Computed values

r2SCAN with HSE06 band edges predicts that a Br substitutional on O in hafnium zirconium oxide HfZrO4 in #2 (ordered alloy, 2i site coordinated by 1 Hf, 2 Zr and 1 O (mean distance 2.20 Å), growth conditions minimizing the formation energy, μ_Br = -1.94 eV and μ_O = -5.3 eV referenced to the elemental phases) (remark: not checked against measurements) has a formation energy in the +3 charge state with the Fermi level at the valence band maximum of -2.40 eV and a formation energy in the +2 charge state with the Fermi level at the valence band maximum of -1.26 eV.
r2SCAN meta-GGA predicts that an excess carbon atom in a-Mo2C (one cell, most favorable site, Mo–2.06/2.09/2.11/2.13/2.13/2.23 Å) (remark: a learned potential made the glass) has a frequency of the lowest of three localized C vibrations with the host held fixed of 592 cm-1, a C vibrational frequency (host atoms fixed, middle of three modes) of 639 cm-1 and a frequency of the highest of three localized C vibrations with the host held fixed of 703 cm-1.
r2SCAN+rVV10 gives the reaction O-H* + InMe2(dmp) → O-InMe(dmp)* + CH4 (first ligand exchange; dmp = 3-dimethylaminopropyl) on hydroxylated rutile SnO2(110) at terminal and bridging OH coverages of 4.7 and 4.7 per nm² (A = 1.29 nm² per surface cell) (remark: not checked against measurements; other bonds change too; sensitive to the slab's thickness) a reaction energy ΔE, separated reactants → separated products of -1.93 eV, an E_rxn with the gaseous product still adsorbed, relative to the separated reactants of -2.13 eV and an E_des (product) of 0.20 eV.
r2SCAN meta-GGA gives one impact of a neutral 35 eV Ar atom on Cl-terminated Si0.5Ge0.5(100)-(2×1) (one Cl per dimer atom) (θ = 0°, impact point 0.1 Å from the topmost atom, Cl, trajectory 0.10 Å from Cl sitting 2.0 Å above the top and 0.75 Å from top-level Ge, T = 0 K, at the instant of maximum force on the projectile) (remark: not checked against measurements; one trajectory, not a mean) a P.E. w.r.t. the resting slab and a non-interacting projectile of 18.79 eV.
DFT (PBEsol) gives the band of the twist of BH2 bonded to two Ge (mixed with the wag of H bonded to B and Ge; one mode per cell) at the reacting site after the step B2H6(g) → BH3* + BH3(g) (at two bonded surface atoms (bare Ge and bare Ge)) on otherwise hydrogen-covered silicon (110) face (in-plane cell area of 1.3 nm²) (remark: the product may have lower forms) a harmonic vibrational wavenumber ν̃ of 908 cm-1.
r2SCAN meta-GGA predicts that a C substitutional on O complexed with the Li interstitial in α-quartz SiO2 (ground-state configuration in each charge state) (remark: not checked against measurements) has a ΔV_rel (q = -1, EF = EV) of 14.4 Å^3, a ΔV_rel (q = -1, EF = EC) of -0.5 Å^3, a change in formation energy per unit tensile biaxial strain in the (001) plane for charge state -1 with the Fermi level at the valence band maximum of -59 meV/%, a minimum ∂E_form/∂ε over orientations, uniaxial tension along [100] with lateral relaxation, charge state -1, Fermi level at Ev of -51 meV/% and a max. dE_f/dε over orientations (uniaxial stress ∥ [100], tensile ε > 0, q = -1, EF = E_VBM) of -8 meV/%.
r2SCAN meta-GGA gives an O atom (bonded to 3 Ga; 2.62 Å from the defect) at an O vacancy holding two H (charge 0; as two H on metals; the missing O was bonded to 2 Ga and 1 Zn; nearest metals Ga at 1.8 Å, Zn at 2.0 Å, Zn at 3.0 Å, Zn at 3.1 Å and Ga at 3.2 Å) in amorphous Ga-Zn-O with Ga:Zn = 1:1 (remark: such values missed their lab check; a learned potential made the glass; includes a lasting rearrangement of the glass) a ¹⁷O quadrupolar coupling constant C_Q of 4.80 MHz and an electric field gradient asymmetry parameter of 0.02.
harmonic transition-state theory on r2SCAN+rVV10//rev-vdW-DF2 gives the reaction Mo(PhMe)2* → Mo(cyclo[C(CH2)CHCHCHCHCH])(PhMe)* + H* on Mo(110) precovered with 9.1 NH per nm² (in-plane cell area 1.75 nm²) (remark: the same calculation in rev-vdW-DF2 missed its lab check on clean surfaces' barriers; the layer has a lower arrangement that the search missed; the barrier may be too high, as the path starts above the reactants' lowest state; the layer rearranges into a higher form than its reference, and a lower one may exist; any barrier to entering the layer is left out; may be too fast, as any rise to the separated fragments isn't counted) a decadic logarithm of the reactive sticking coefficient at 300 °C in the absence of blocking by the layer of -0.5.